Simulation summary

RPBE + transition-state theory with a kT/h prefactor gives a regular Si-O bond near the interface of SiO2 on 4H-SiC(11-20) (0.2 Å into the 4H-SiC from interface 1, total charge 0, reaction: Si-O + H2O → Si-OH + H-O) (remark: one path at one site in one model; may include a change elsewhere in the stack; the products have a lower arrangement; not checked against measurements) a log10(k$_{rev}$/s⁻¹) with zero-point energy correction at 125 °C of -5.6 and a log10(k$_{rev}$/s⁻¹) with zero-point energy correction at 400 °C of 2.2.
r2SCAN+rVV10 + transition-state theory with a kT/h prefactor predicts that an O vacancy near the interface of SiO2 on Si(001) (5.9 Å into the amorphous SiO2 from interface 1, total charge 0, reaction: Si-Si + a free H atom → Si• + H-Si, or a bridge of H) (remark: one path at one site in one model; more than one step, with one saddle converged; r2SCAN's zero-point terms may not suit the hybrids; not checked against measurements) has a log10(k$_{rev}$/s⁻¹) with zero-point energy correction at 125 °C of 2.5 and a log10(k$_{rev}$/s⁻¹) with zero-point energy correction at 400 °C of 7.0.
r2SCAN + transition-state theory with a kT/h prefactor gives a Ge dangling bond (backed by two Si and one Ge) near the interface of SiO2 on relaxed Si0.75Ge0.25(001) (0.9 Å into the Si0.75Ge0.25 from interface 1, total charge 0, reaction: Ge-H → bare Ge + H in a nearby bond) (remark: one path at one site in one model; the products have a lower arrangement; the same calculation in HSE06 missed its lab check) a log10(k$_{rev}$/s⁻¹) with zero-point energy correction at 125 °C of 10.2 and a log10(k$_{rev}$/s⁻¹) with zero-point energy correction at 400 °C of 11.6.